At the HSE level, Ti2Ag [Cmmm] (remark: doubtful: it includes the strain energy of another functional's geometry) shows an energy relative to the ordered I4/mmm structure of 134.0 meV per atom. At the r²SCAN level, Nb4TiC3 [P63/mmc] (at 8 GPa) shows a volume change of -3.357 %. At the SCAN level, Sn₃HfS₇Se [R3m] ((0001) in-plane biaxial strain of -0.8%) shows a theoretical minimum direct band gap of 1.014 eV. According to BLYP, Ni₇Ta₂ [C2/m] (remark: doubtful: it includes the strain energy of another functional's geometry) has a formation energy of -0.26 eV/atom. According to GGA-PBEsol, Sn₂Au₃Co₃ [Pm] (+2% [010] uniaxial strain, lateral dimensions fixed) has a mean nearest-neighbor separation of 2.629 Å, a minimum first-shell coordination distance d_min of Co of 2.577 Å and a distance from cobalt to the furthest atom in its first coordination sphere of 3.431 Å. According to r²SCAN, GaIrRuCr [R3m] (+1% uniaxial deformation along [11̄00]) (remark: doubtful: the result may have an error that comes from the set-up or the analysis) has a max. atomic spin moment ms of 2.422 Bohr magnetons. According to r²SCAN, cubic barium disilicide ((001) in-plane biaxial strain of -1.5%) has a lowest Γ-point phonon frequency excluding acoustic modes (imaginary reported as negative) of 60.37 cm⁻¹. According to r²SCAN, Re4FeAl5 [P4/mmm] has a D(E) averaged from about 0.2 eV below to about 0.2 eV above EF of 0.995 states/eV per atom. At the v2-sregTM level, MnCr₄AgSe₈ [F4̄3m] ((001) in-plane biaxial strain of -1.6%) shows a magnetic moment of 1.14 Bohr magnetons per atom. According to r²SCAN, Zr₃PbSrO₈ [Cm] (remark: doubtful) has an effective mass of electrons of 1.80 m_0. At the GGA-PBEsol level, AuPtF₆ [R3̄] (at 4 gigapascals) shows a theoretical energy gap of 0.00 eV. According to RPA@PBEsol, FeLiNa₂H₆ [Fm3̄m] (remark: doubtful: it includes the strain energy of another functional's geometry) has a formation energy of -0.20 eV/atom. At the HSE level, WPdS₂Se₂ [C2/m] shows a D(E) averaged from about 0.2 eV below to about 0.2 eV above EF of 0.402 states/eV per atom. According to HISS, InTiF₆ [R3̄m] (remark: doubtful) has a theoretical energy gap of 0.76 eV. At the EAM (force field) level, TiPdPb [F-43m] shows a volume per atom of 23.6 Å³ per atom. According to GGA-PBEsol, Pt₅LuAs [P4/mmm] has a formation energy of -0.74 eV/atom.